Simulation summary

| Compound | Space group | Case | Method | Remark | Result |
|---|---|---|---|---|---|
| titanium aluminide | P4/mmm, No. 123 | isolated [001] wire in vacuum, 0.95 nm in diameter,, indices of the four-atom cell, 18 atoms per repeat, as Al9Ti9 | PBEsol on rescaled r2SCAN geometries | not checked against measurements | energy ΔE above the bulk crystalline phase (T = 0 K) 0.903 eV per atom; (E − E_bulk)/A at 0 K (A the nominal surface area) 2.17 J/m^2 |
| gas-phase dissociative ionization e⁻ + RuCpEt(CO) → RuCpEt + CO⁺ + 2 e⁻ | - | - | PBE0-D3(BJ)//ωB97X-D3(BJ) | not checked against measurements | thermochemical threshold at 0 K 16.36 eV |
| IGZO | P2/m, No. 10 | (Li_Zn–V_In) defect complex, ordered cation arrangement, at the In site with 6 O nearest neighbours, mean distance 2.19 Å, net magnetization 2 μB in charge state 0 and 1 μB in charge state -1 | DD-r2SCAN + one-dimensional multiphonon theory with HSE06 coupling | the same atoms are lower as another defect; from an extrapolated curve; near or past the s-wave limit, so it only shows fast capture; such values missed their lab check badly, and real capture can be far faster | σp(T = 300 K) for direct multiphonon capture of a hole at a defect of charge -1 2.4e-14 cm² |
| H-terminated Si(110) except at the reaction site | - | reaction CH3* + H* → CH4(g) (recombinative desorption) at two top atoms that surface each other across a trough (Ge-CH3 and Ge-H), 1.25 nm² surface cell | transition-state theory on HSE06-D3(BJ)//r2SCAN+rVV10 with a ωB97M-V cluster correction | r2SCAN+rVV10 missed its lab check on barriers; a state with two lone dangling bonds may have a lower, spin-polarized form | log10[k(400 °C)/s⁻¹], starting from the first state of the path -7.1; log10[k(600 °C)/s⁻¹], starting from the first state of the path -2.5; log10[k(800 °C)/s⁻¹], starting from the first state of the path 0.4; log10[k(1000 °C)/s⁻¹], starting from the first state of the path 2.4 |
| amorphous Ga-Zn-O with Ga:Zn = 1:1 | - | Ga atom (neighbours O at 1.82, 1.83, 1.88 and 1.91 Å; nearest metal Zn at 3.03 Å; 4.11 Å from the defect) at an O vacancy holding one H (charge 0; as H on metal; the missing O was bonded to 1 Ga and 3 Zn; nearest metals Zn at 2.0 Å, Zn at 2.0 Å, Ga at 2.0 Å, Zn at 2.1 Å and Zn at 3.6 Å) | HSE06 on r2SCAN geometries | not checked against measurements; a learned potential made the glass; this method's Ga and In couplings were 30 to 70% too small in two measured radicals; the isotropic part lacks core polarization; this form is never the stable one in HSE06 | ⁶⁹Ga Fermi-contact hyperfine constant 61.8 MHz; smallest-magnitude principal component of the ⁶⁹Ga HFC tensor 57.2 MHz; intermediate-magnitude principal value of the ⁶⁹Ga hyperfine tensor 57.7 MHz; gallium-69 principal hyperfine parameter A of largest magnitude 70.6 MHz |
| reaction Rh(acac)(CO)2* → Rh(CO)2* + acac* on Rh(111) precovered with 3.8 NH per nm² | - | 1.57 nm² cell, acac: acetylacetonate | harmonic transition-state theory on optB88-vdW//rev-vdW-DF2 | the same calculation in rev-vdW-DF2 missed its lab check on clean surfaces' barriers; may be too fast, as any rise to the separated fragments isn't counted | log10 of the forward rate constant in s⁻¹ at 200 °C 3.9; log10 of the forward rate constant in s⁻¹ at 300 °C 5.7; log10 of the forward rate constant in s⁻¹ at 400 °C 7.0; log10 γ (reaction probability per gas-phase collision with the surface, no blocking by the layer, 300 °C) 0.0 |
| t-phase Hf₀.₅Zr₀.₅O₂ (P42/nmc) with 6.25% Co (cation-site basis) and 3.12% compensating O vacancies (O-site basis) | - | unstressed, disorder represented by a single Hf₁₅Zr₁₅Co₂O₆₂ quasirandom cell | HSE06 | not checked against measurements; the tetragonal cell is distorted, and is tetragonal only on average | shortest lattice parameter of the pseudocubic cell 5.069 angstrom; bpc (apc ≤ bpc ≤ cpc) 5.075 angstrom; longest pseudocubic lattice parameter 5.158 angstrom |
| isolated system of one neutral sulfur atom and one neutral palladium atom | - | energetically most favorable electronic state identified | scalar-relativistic r2SCAN | - | splitting between the two lowest-energy electron configurations found (R = 0.25 Å) 0.37 eV; splitting between the two lowest-energy electron configurations found (R = 0.3 Å) 0.62 eV; splitting between the two lowest-energy electron configurations found (R = 0.8 Å) 0.48 eV; splitting between the two lowest-energy electron configurations found (R = 0.9 Å) 0.30 eV; splitting between the two lowest-energy electron configurations found (R = 1 Å) 0.62 eV; splitting between the two lowest-energy electron configurations found (R = 1.1 Å) 0.10 eV |
| lithium monoboride | P6₃/mmc, No. 194 | - | r2SCAN | not checked against measurements; the lattice has imaginary phonons at 295 K in one or more functionals | ballistic-limit conductance per cross-sectional area, current crossing the (0001) plane 0.760 ×10¹⁵ S/m²; ballistic-limit conductance per cross-sectional area, current crossing the (101̄0) plane 0.205 ×10¹⁵ S/m²; ballistic-limit conductance per cross-sectional area, current crossing the (112̄0) plane 0.209 ×10¹⁵ S/m²; ballistic-limit conductance per cross-sectional area, current crossing the (101̄1) plane 0.574 ×10¹⁵ S/m²; ballistic conductance per area, mean over all planes 0.427 ×10¹⁵ S/m² |
| Si(100)-(2×1):H with one H bonded to each Si of every dimer | - | band of the C-C stretch of CH bonded to two C and Hf (2 modes per cell) at the reacting site after the step Si-H* + HfCp(NMe2)3 → Si-Hf(C5H5)(NMe2)2* + HNMe2, cell area 1.2 nm² | rev-vdW-DF2 | the product may have lower forms | mean internuclear distance r of the bonds taking part in the stretch 1.421 angstrom |
| bare (111) face of copper | - | reaction HfCp(NMe2)3 → C11H22HfN3* + H* (by C-H scission; HfCp(NMe2)3 = (cyclopentadienyl)tris(dimethylamido)hafnium) at a full inhibitor layer of acetylacetone (enol) (bound by Hacac → C5H7O2* + ½ H2; 2.7 per nm²), 10 Pa gas pressure, 1.48 nm² cell | transition-state theory on optB88-vdW//r2SCAN+rVV10 | not checked against measurements; the inhibitors move aside, over an unknown barrier; with estimated vibrations | Arrhenius activation energy referenced to the adsorbed state at 250 °C 1.29 eV; log10(k/s⁻¹) from the adsorbed state at 250 °C 0.3; log10 of the reaction probability per impingement at T = 250 °C -10.1 |
| the gas-phase dissociation Ti(allyl)Cl3⁺ (rearranged) → Ti(allyl)Cl2⁺ + Cl | - | - | ωB97M-V//ωB97X-D3(BJ) | not checked against measurements | D(0 K) 2.57 eV |